{"compound": "Zn10Ag2Ca", "space_group": "Fmmm", "method": "r2SCAN meta-GGA", "mean Bader charge (Ca) [e]": 1.39, "mean Bader charge (Ag) [e]": -0.44, "mean Bader charge (Zn) [e]": -0.05}
{"compound": "Au2Ag4Ba3", "space_group": "C2/m", "method": "r2SCAN meta-GGA", "mean Bader charge (Ba) [e]": 1.31, "mean Bader charge (Ag) [e]": -0.52, "mean Bader charge (Au) [e]": -0.93}
{"compound": "C9H11AlO2S", "space_group": "P-1", "method": "r2SCAN+rVV10", "mean Bader charge (Al) [e]": 2.46, "mean Bader charge (H) [e]": 0.03, "mean Bader charge (C) [e]": -0.02, "mean Bader charge (O) [e]": -1.38, "mean Bader charge (S) [e]": 0.20}
{"compound": "Hf2TiIrAu2Al3", "space_group": "Amm2", "method": "r2SCAN meta-GGA", "mean Bader charge (Hf) [e]": 1.74, "mean Bader charge (Ti) [e]": 1.50, "mean Bader charge (Ir) [e]": -4.27, "mean Bader charge (Au) [e]": -2.98, "mean Bader charge (Al) [e]": 1.75}
{"compound": "CuPt7Ge2", "space_group": "I4/mmm", "method": "r2SCAN meta-GGA", "mean Bader charge (Pt) [e]": -0.32, "mean Bader charge (Cu) [e]": 0.52, "mean Bader charge (Ge) [e]": 0.86}
{"compound": "C16H20O3", "space_group": "P-1", "method": "r2SCAN+rVV10", "mean Bader charge (C) [e]": 0.14, "mean Bader charge (H) [e]": 0.06, "mean Bader charge (O) [e]": -1.18}
{"compound": "BiAg5S5", "space_group": "C2/m", "method": "r2SCAN meta-GGA", "mean Bader charge (Ag) [e]": 0.47, "mean Bader charge (Bi) [e]": 1.41, "mean Bader charge (S) [e]": -0.76}
{"compound": "Sn13Pd4Ca7", "space_group": "P4/m", "method": "r2SCAN meta-GGA", "mean Bader charge (Ca) [e]": 1.38, "mean Bader charge (Pd) [e]": -0.99, "mean Bader charge (Sn) [e]": -0.44}
{"compound": "Ni2CdF6", "space_group": "P4_2/mnm", "method": "r2SCAN+U", "mean Bader charge (Cd) [e]": 1.52, "mean Bader charge (Ni) [e]": 1.51, "mean Bader charge (F) [e]": -0.76}
{"compound": "ZnNiSr2", "space_group": "R3m", "method": "r2SCAN+rVV10", "mean Bader charge (Sr) [e]": 0.90, "mean Bader charge (Ni) [e]": -1.14, "mean Bader charge (Zn) [e]": -0.67}
{"compound": "PtRhHf2", "space_group": "Pmc2_1", "method": "r2SCAN meta-GGA", "mean Bader charge (Hf) [e]": 1.74, "mean Bader charge (Rh) [e]": -1.58, "mean Bader charge (Pt) [e]": -1.89}
{"compound": "Pt2Ba6IBr3", "space_group": "C2/m", "method": "r2SCAN+rVV10", "mean Bader charge (Ba) [e]": 1.23, "mean Bader charge (Pt) [e]": -1.92, "mean Bader charge (I) [e]": -0.88, "mean Bader charge (Br) [e]": -0.90}
{"compound": "La2Ni4Si3P", "space_group": "P4mm", "method": "r2SCAN meta-GGA", "mean Bader charge (La) [e]": 1.53, "mean Bader charge (Ni) [e]": -0.38, "mean Bader charge (Si) [e]": -0.20, "mean Bader charge (P) [e]": -0.95}
{"compound": "Cu6GaAl", "space_group": "Pmm2", "method": "r2SCAN meta-GGA", "mean Bader charge (Cu) [e]": -0.31, "mean Bader charge (Ga) [e]": 0.26, "mean Bader charge (Al) [e]": 1.60}
{"compound": "In2Ir2Sr", "space_group": "P2_1/m", "method": "r2SCAN meta-GGA", "mean Bader charge (Sr) [e]": 1.43, "mean Bader charge (Ir) [e]": -1.18, "mean Bader charge (In) [e]": 0.47}
{"compound": "Be2NaK3F8", "space_group": "P-3m1", "method": "r2SCAN meta-GGA", "mean Bader charge (K) [e]": 0.90, "mean Bader charge (Na) [e]": 0.90, "mean Bader charge (Be) [e]": 1.78, "mean Bader charge (F) [e]": -0.90}
{"compound": "Re3Ba5O15F", "space_group": "P6_3cm", "method": "r2SCAN meta-GGA", "mean Bader charge (Ba) [e]": 1.68, "mean Bader charge (Re) [e]": 2.97, "mean Bader charge (O) [e]": -1.10, "mean Bader charge (F) [e]": -0.87}
{"compound": "Pb5MnSb2O11", "space_group": "Cmcm", "method": "r2SCAN+U", "mean Bader charge (Pb) [e]": 1.34, "mean Bader charge (Mn) [e]": 1.54, "mean Bader charge (Sb) [e]": 3.01, "mean Bader charge (O) [e]": -1.30}
{"compound": "CoTbGe", "space_group": "Pnma", "method": "r2SCAN meta-GGA", "mean Bader charge (Tb) [e]": 1.45, "mean Bader charge (Co) [e]": -0.46, "mean Bader charge (Ge) [e]": -0.99}
{"compound": "HfCu2Li2Te4", "space_group": "C2/m", "method": "r2SCAN+rVV10", "mean Bader charge (Li) [e]": 0.90, "mean Bader charge (Cu) [e]": 0.05, "mean Bader charge (Hf) [e]": 1.83, "mean Bader charge (Te) [e]": -0.93}
{"compound": "Mo5W3", "space_group": "Amm2", "method": "r2SCAN meta-GGA", "mean Bader charge (W) [e]": -0.12, "mean Bader charge (Mo) [e]": 0.07}
{"compound": "Ca8Pd2Pt", "space_group": "Cm", "method": "r2SCAN meta-GGA", "mean Bader charge (Ca) [e]": 1.10, "mean Bader charge (Pd) [e]": -2.89, "mean Bader charge (Pt) [e]": -2.97}
{"compound": "Ti2K3Br9", "space_group": "P2_1", "method": "r2SCAN+U+rVV10", "mean Bader charge (K) [e]": 0.87, "mean Bader charge (Ti) [e]": 1.78, "mean Bader charge (Br) [e]": -0.69}
{"compound": "Ga3Hf10Sb3", "space_group": "P-62m", "method": "r2SCAN meta-GGA", "mean Bader charge (Hf) [e]": 1.03, "mean Bader charge (Ga) [e]": -1.62, "mean Bader charge (Sb) [e]": -1.81}